Simulation summary

Task: estimate the LDA result for Br substituting for Se (site 5 of 7) in Pt5S3Se7 in P3m1 (4.76% Br).
Answer: density of states within about 0.4 eV of the Fermi level 0.308 states/eV per atom

Task: estimate the PBE result for Mo₂CuAl₅ in P4/mmm.
Answer: density of states within about 0.4 eV of the Fermi level 0.190 states/eV per atom

Task: estimate the PBE result for a Zn_Si center (next to 4 Si and 4 Zr) in C49 zirconium disilicide (biaxial ε∥ = +1.2% on (001), doping level 1/20).
Answer: density of states within about 0.4 eV of the Fermi level 0.230 states/eV per atom

Task: estimate the r²SCAN result for Al substituting for Fe (site 1 of 4) in NiFe in P4mm (25% Al).
Answer: density of states within about 0.4 eV of the Fermi level 0.656 states/eV per atom, spin polarisation near the Fermi level -52.40 %, net spin moment of the cell 10.55 μB and largest spin moment on one atom 2.983 μB

Q: What does r²SCAN give for a neutral Zr_Ti center in ZrTiN₂ in R-3m (simulation box of 28 atoms)?
A: The density of states within about 0.4 eV of the Fermi level is 0.382 states/eV per atom.

Task: estimate the r²SCAN result for KLaRuO₄ in I4mm (at a (001) biaxial strain of +3%).
Answer: density of states within about 0.4 eV of the Fermi level 0.668 states/eV per atom

Task: estimate the r²SCAN result for a neutral V_Ge center (site 3 of 4) in PbSiGe₂ in P1 (simulation box of 32 atoms).
Answer: density of states within about 0.4 eV of the Fermi level 0.232 states/eV per atom

Q: What does r²SCAN give for a Cu_Co center (6-fold site) in nonacobalt octasulfide in I4/mmm (substitution level 1/18)?
A: The density of states within about 0.4 eV of the Fermi level is 0.505 states/eV per atom.

Task: estimate the revTPSS result for a neutral V_Ag center (site 3 of 3) in Ag₃Sb in Pmm2 (simulation box of 32 atoms).
Answer: density of states within about 0.4 eV of the Fermi level 0.322 states/eV per atom

Q: What does LDA give for MoVSeTe₃ in P3m1?
A: The density of states within about 0.4 eV of the Fermi level is 0.357 states/eV per atom, the spin polarisation near the Fermi level is -19.26 % and the largest spin moment on one atom is 1.025 μB.

Task: estimate the PBEsol result for Hf₃O₈ in Cmmm (remark: doubtful).
Answer: density of states within about 0.4 eV of the Fermi level 1.127 states/eV per atom

Q: What does revPBE give for ZrTi₃N₄ in Cmmm?
A: The density of states within about 0.4 eV of the Fermi level is 0.427 states/eV per atom.

Q: What does LAK give for N substituting for C in Si3C2Ge in I-4m2 (10% N)?
A: The density of states within about 0.4 eV of the Fermi level is 0.210 states/eV per atom.

Q: What does r²SCAN give for a Cl_N center in TaMoCN in P-6m2 (substitution level 1/8)?
A: The density of states within about 0.4 eV of the Fermi level is 0.410 states/eV per atom.

Task: estimate the PBE result for the (10-10) surface of hcp Zn in P63/mmc (6.8 Å film) (remark: doubtful).
Answer: density of states within about 0.4 eV of the Fermi level 0.338 states/eV per atom

Task: estimate the PBE result for an In_Si center (site 2 of 2) in VSiC₂ in P3m1 (substitution level 1/8) (remark: doubtful: the average over energy may be far from the value at the Fermi level itself, and can even change the other way).
Answer: density of states within about 0.4 eV of the Fermi level 0.434 states/eV per atom

Task: estimate the LDA result for NbWS₄ in P-6m2.
Answer: density of states within about 0.4 eV of the Fermi level 0.364 states/eV per atom

Q: What does PBEsol give for a neutral Ir vacancy (site 2 of 2) in RuIr3O8 in Cmmm (24-atom cell)?
A: The density of states within about 0.4 eV of the Fermi level is 0.550 states/eV per atom.

Task: estimate the PBE result for P substituting for N (site 1 of 3) in Ti8CN7 in Cmmm (14.3% P).
Answer: density of states within about 0.4 eV of the Fermi level 0.428 states/eV per atom

Q: What does PBE give for Mn substituting for Ru (site 3 of 4) in Ru4Ir in P-3m1 (4.17% Mn)?
A: The density of states within about 0.4 eV of the Fermi level is 0.894 states/eV per atom, the spin polarisation near the Fermi level is 0.06 %, the net spin moment of the cell is 0.466 μB and the largest spin moment on one atom is 0.959 μB.

Q: What does r²SCAN+rVV10 give for La₅Sn₃ in P6₃/mcm?
A: The density of states within about 0.4 eV of the Fermi level is 0.901 states/eV per atom.

Task: estimate the PBE result for C substituting for N in rock-salt ZrN in Fm-3m (1 in 16).
Answer: density of states within about 0.4 eV of the Fermi level 0.308 states/eV per atom

Q: What does TPSS give for a neutral V_Pd center in delta-Pd₂Al₃ (simulation box of 30 atoms)?
A: The density of states within about 0.4 eV of the Fermi level is 0.274 states/eV per atom.

Q: What does r²SCAN give for a neutral Cᵢ center in Hf₂NbCN₂ in P3m1 (simulation box of 24 atoms)?
A: The density of states within about 0.4 eV of the Fermi level is 0.274 states/eV per atom.